- ordered In0.5Ga0.5P(11-20) surface (No. 156), 10.0 Å film: DFT (PBEsol) conduction band minimum below the vacuum level 3.96 eV
- wurtzite InP(11-20) surface, 6.3 Å film: DFT (r2SCAN) mean nearest-neighbour distance 2.527 angstrom, film thickness measured between the outermost atomic centers 4.563 angstrom, min. internuclear distance 2.498 angstrom
- GaAlNP(11-20) surface (No. 160), 7.1 Å film: DFT (PBE) mean nearest-neighbour distance 1.990 angstrom, film thickness measured between the outermost atomic centers 6.349 angstrom, min. internuclear distance 1.819 angstrom
- beta-GaSe (No. 194), two-dimensional structure, 1 layer: DFT-LDA conduction band minimum below the vacuum level 4.03 eV; vs experiment: GaSe (phase not stated): electron affinity = 3.35 eV
- Hf2Ta3(1 0 0) surface (No. 12), 20.7 Å film: DFT (PBEsol) (remark: doubtful: it includes the strain energy of another functional's geometry) γ_surf 2.07 J m⁻²
- tetragonal ZrO2(1 0 0) surface, 3.6 Å film: PBE0@PBE theoretical smallest direct gap 6.325 eV; vs experiment: ZrO2 (tetragonal, P42/nmc): smallest direct gap = 5.87 eV (film, nanostructure, 5 nm layers in Al2O3 nanolaminate, Al2O3 absorption subtracted, optical transmission and reflection)
- HgTiN2(11-20) surface (No. 156), 5.1 Å film: AM05 conduction band minimum below the vacuum level 2.74 eV
- HAlO2 (Cmc21), neutral Al vacancy, 32-atom cell: r2SCAN+D4 net magnetic moment of the simulation cell (spin only) 3 Bohr magnetons, maximum spin magnetic moment on a single atom 0.435 Bohr magnetons
- CaMg4Hf (P-6m2), neutral Mg vacancy (site 2 of 3), 36-atom cell: DFT (PBE) DOS within ~0.4 eV of EF 0.969 states/eV per atom
- WAs2 (C2/m), (100) surface, 4.0 Å film: PET-OMat-S (machine-learned potential) γ_surf 1.07 J m⁻²
- ordered In0.5Ga0.5N (No. 156), C dopant on a N site (site 3 of 6), 1 in 18: PET-OMat-S (machine-learned potential) substitutional energy 2.76 eV
- Th2Zn17-type Th2Co17, neutral missing Co atom (site 4 of 4), 38-atom cell: DFT (PBEsol) DOS within ~0.4 eV of EF 1.250 states/eV per atom, spin polarisation near the Fermi level -57.83 %, net magnetic moment of the simulation cell (spin only) 44.9 Bohr magnetons, maximum spin magnetic moment on a single atom 1.633 Bohr magnetons